| compound | space group | method | result |
|---|---|---|---|
| calcium palladium antimonide (Ca₂PdSb) | P2₁/m | r²SCAN+rVV10 | magnetisation 0.041 T; spin polarisation at Fermi level -17 % |
| CeKSSe | R3m | r²SCAN+rVV10 | magnetisation 0.097 T |
| barium strontium platinum oxide (Ba₃SrPt₂O₉) | P-3m1 | DFT-r2SCAN | magnetisation 0.10 T; spin polarisation at Fermi level -100 % |
| InAm2NbO7 | Imma | DFT-r2SCAN | magnetisation 0.94 T |
| intermetallic La₅AgBi₃ | P6₃/mcm | r²SCAN+rVV10 | magnetisation 0.068 T; spin polarisation at Fermi level -5 % |
| cerium indium gallium iodide (CeIn₂GaI₆) | R3 | r²SCAN+U | magnetisation 0.025 T |
| intermetallic WFe₂Pt | I-4m2 | DFT-r2SCAN | magnetisation 0.83 T; spin polarisation at Fermi level -26 % |
| intermetallic NiRhCu | P3m1 | DFT-r2SCAN | magnetisation 0.41 T; spin polarisation at Fermi level -40 % |